Simulation summary

[r2SCAN] Ba2ZnMoO6 [Fm-3m]: ε(0) = 38.6
[PBEsol+U] americium oxychloride (AmOCl) [P4/nmm]: ε(0) = 16.9
[r2SCAN] NaScP2O7 [P21/c]: ε(0) = 8.1
[r2SCAN] Zn2Ti3O8 [P4332]: ε(0) = 22.8
[r2SCAN and r2SCAN+rVV10] Sr3Te2Se [P-3m1]: ε(0) = 10.3
[r2SCAN] Ag3AuS2 [R32]: ε(0) = 13.1
[r2SCAN] YNbRh2Sb2 [Pmn21]: ε(0) = 23.2
[r2SCAN+U and HSE06] BaNi2(AsO4)2 [R-3]: ε(0) = 10.0
[r2SCAN and r2SCAN+rVV10] ZnInAlTe3Se [P1]: ε(0) = 10.6
[r2SCAN] Y4N2S3 [C2/m]: ε(0) = 14.2
[r2SCAN+U and HSE06] MgZn2Ti3O8 [C2/m]: ε(0) = 28.6
[r2SCAN and r2SCAN+rVV10] molybdenum dibromide dioxide (MoO2Br2) [Cc]: ε(0) = 7.4
[r2SCAN] In2Ga3P3S3 [Pmm2]: ε(0) = 13.0
[r2SCAN] CuAlTeSe [Cc]: ε(0) = 9.7
[r2SCAN] orthorhombic zinc tin nitride [Pna21]: ε(0) = 12.6
[r2SCAN and r2SCAN+rVV10] ordered SrSe0.75S0.25 [P4/mmm]: ε(0) = 10.4